First-principles data

| formula | symmetry | theory | colour CIELAB (L*) | colour CIELAB (a*) | colour CIELAB (b*) | colour CIELAB (C*) |
|---|---|---|---|---|---|---|
| La₂Ir₄Ge₃P | P-4m2 | r²SCAN | 72 | 4 | 1 | 4 |
| Y₂Ir₄Ga₃Sn | P-4m2 | r²SCAN | 78 | 0.00 | 2 | 2 |
| Y₂Ga₃Si₂ | C2/m | r²SCAN | 82 | 0.00 | 0.00 | 0.00 |
| BaLaPd₂Zn₂ | P-3m1 | r²SCAN | 79 | 3 | 15 | 15 |
| Ta₃Nb₄W | P4/mmm | r²SCAN | 76 | 0.00 | -1 | 1 |
| CsHg₂ | Imma | r²SCAN | 53 | 2 | -18 | 18 |
| BaAu11Ge | C2/m | r²SCAN | 83 | 2 | 11 | 11 |
| Y₃Pt₂Au | Cmmm | r²SCAN | 70 | -1 | 13 | 13 |